Calculated properties

Within DFT-HSE06, the (0 1 0) facet of monoclinic Pt3Si (d_slab = 7.8 Å) is found to have a calculated band gap of 0.00 eV.

Within DFT-HSE06, In4AlPSb4 in Imm2 is found to have a calculated band gap of 0.38 eV.